Computed values

r2SCAN+rVV10 gives cryolite-type Na$_{3}$ScCl$_{6}$ a bulk modulus of 27 GPa. r²SCAN predicts that tetragonal ordered Ba$_{0.75}$Sr$_{0.25}$I$_{2}$ (space group I4/mmm) has a bulk modulus of 22 GPa. r²SCAN predicts that orthorhombic V$_{3}$Mo$_{2}$B$_{6}$ (space group Cmmm) has a bulk modulus of 306 GPa. In the lab, CsF (Fm-3m) shows a bulk modulus of 25 GPa. r²SCAN gives rock-salt cesium fluoride (no spin) a bulk modulus of 26 GPa. r²SCAN predicts that triclinic Cu$_{2}$InAlSeS$_{3}$ (space group P1) has a bulk modulus of 76 GPa. r2SCAN+U predicts that rhombohedral NiGeO$_{3}$ (space group R$\bar{3}$) has a bulk modulus of 216 GPa. r²SCAN gives orthorhombic MnCo$_{5}$Ga$_{6}$ (space group Immm) a bulk modulus of 165 GPa. r2SCAN+rVV10 predicts that tetragonal Cd$_{4}$BeTe$_{5}$ (space group I$\bar{4}$) has a bulk modulus of 46 GPa. r2SCAN+rVV10 predicts that rhombohedral CdGa$_{4}$Sb$_{4}$Se (space group R3m) has a bulk modulus of 55 GPa. r²SCAN predicts that TiPd2Al3 (space group P-3m1) has a bulk modulus of 141 GPa. r2SCAN+U predicts that monoclinic Ni$_{2}$Te$_{3}$O$_{8}$ (space group C2/c) has a bulk modulus of 57 GPa. r2SCAN+rVV10 predicts that Hg3AsBr3 (space group Pnma, #62) has a bulk modulus of 25 GPa. r²SCAN gives orthorhombic CaZn$_{2}$ (space group Imma) a bulk modulus of 50 GPa. r²SCAN gives monoclinic SrInF$_{5}$ (space group C2/c) a bulk modulus of 95 GPa. r²SCAN predicts that monoclinic Pd$_{5}$Au$_{7}$ (space group C2/m) has a bulk modulus of 167 GPa. r2SCAN+rVV10 predicts that trigonal RaCd$_{2}$P$_{2}$ (space group P$\bar{3}$m1) has a bulk modulus of 57 GPa. r²SCAN gives rhombohedral SrLaTe$_{2}$ (space group R$\bar{3}$m) a bulk modulus of 45 GPa. r2SCAN+rVV10 gives CaAl2As2 (space group R-3m) a bulk modulus of 65 GPa. r²SCAN predicts that monoclinic Rb$_{2}$Mg$_{3}$H$_{8}$ (space group C2/m) has a bulk modulus of 27 GPa. r²SCAN gives tetragonal Co$_{9}$Si$_{4}$B$_{2}$ (space group I$\bar{4}$2m) a bulk modulus of 238 GPa. r²SCAN gives tetragonal CuO (cupric oxide) (space group P4$_{2}$/mmc) a bulk modulus of 167 GPa. r²SCAN predicts that monoclinic K$_{3}$BAs$_{2}$ (space group C2/c) has a bulk modulus of 19 GPa. r2SCAN+U gives trigonal Bi$_{2}$NiO$_{6}$ (space group P$\bar{3}$1m) a bulk modulus of 127 GPa. r²SCAN predicts that orthorhombic Zr$_{2}$S (space group Pnnm) has a bulk modulus of 136 GPa. r2SCAN+U predicts that orthorhombic Ti$_{2}$VO$_{4}$ (space group Fdd2) has a bulk modulus of 176 GPa. r²SCAN gives hexagonal YCo$_{4}$B (space group P6/mmm) a bulk modulus of 165 GPa. r²SCAN predicts that YReFe11 (space group Imm2) has a bulk modulus of 150 GPa. r2SCAN+rVV10 gives GeAs2S6 (space group R3) a bulk modulus of 25 GPa. r2SCAN+U gives popovite (Cu$_{5}$O$_{2}$(AsO$_{4}$)$_{2}$) a bulk modulus of 92 GPa. r²SCAN predicts that tetragonal TaPt$_{8}$ (space group I4/mmm) has a bulk modulus of 274 GPa. r²SCAN gives cubic Mn$_{5}$Co$_{3}$ (space group Im$\bar{3}$m) a bulk modulus of 150 GPa. r²SCAN gives monoclinic Gd$_{3}$BiO$_{3}$ (space group C2/m) a bulk modulus of 98 GPa.